First-principles data

ZnMn₃Nb₃Si₂(21-31) surface (P-6, #174) by r2SCAN -> surface energy 2.34 J/m2
Fe₄Sr₃O₉(111) surface (Im-3, #204) by r2SCAN+U -> surface energy 1.03 J/m2
γ-P₃N₅(101) surface by r2SCAN (remark: may be polar) -> surface energy 1.72 J/m2
AlFe₇(321) surface (Im-3m, #229) by r2SCAN -> surface energy 2.57 J/m2
V2GeAs (P21/m), (101) surface by r2SCAN -> surface energy 1.55 J/m2
CrTe₂(111) surface (Pa-3, #205) by r2SCAN -> surface energy 0.42 J/m2
Ga₄Fe₂Li(110) surface (I4/mmm, #139) by r2SCAN -> surface energy 1.11 J/m2
L10 PdFe(101) surface by r2SCAN -> surface energy 1.79 J/m2
Al₃SbTe₃(11-20) surface (R3m, #160) by r2SCAN -> surface energy 0.56 J/m2
IrZr₄Si₄(112) surface (C2/m, #12) by r2SCAN -> surface energy 1.85 J/m2
AgMoSbS(20-21) surface (P6₃mc, #186) by r2SCAN+rVV10 (remark: may be polar) -> surface energy 1.11 J/m2
Ca5P3 (Cmcm), (110) surface by r2SCAN+rVV10 -> surface energy 0.53 J/m2
Cs₂SiF₆(551) surface (Fm-3m, #225) by r2SCAN -> surface energy 0.18 J/m2
NbTi₂Na₂Te₅(011) surface (Pmm2, #25) by r2SCAN -> surface energy 0.41 J/m2
Zn₃Be₃P₄(010) surface (Pmm2, #25) by PBEsol (remark: perhaps lowered by a distortion) -> surface energy 0.70 J/m2
NiCo₃Fe₄(201) surface (P4/mmm, #123) by r2SCAN -> surface energy 2.38 J/m2
Rh₂AlFeO₆(100) surface (Pmma, #51) by r2SCAN+U (remark: may be polar) -> surface energy 0.94 J/m2
Cu2O(NO3)F (Fdd2), (010) surface by r2SCAN+rVV10 -> surface energy 0.33 J/m2
Sc6Ni8Ir8Si7 (Fm-3m), (210) surface, no spin by r2SCAN -> surface energy 2.20 J/m2
Sn₂Os₄TaLu(103) surface (P4/mmm, #123) by r2SCAN -> surface energy 2.29 J/m2
PdMn₃(10-11) surface (P6₃/mmc, #194) by r2SCAN -> surface energy 1.52 J/m2
Ag2CuAsS4 (I-42m), (112) surface by r2SCAN+rVV10 (remark: may be polar) -> surface energy 0.47 J/m2
Fe₄BiAg₃O₁₂(110) surface (Im-3, #204) by r2SCAN (remark: may be polar) -> surface energy 0.96 J/m2
Pd8Sb (I4/mmm), (110) surface by r2SCAN -> surface energy 1.49 J/m2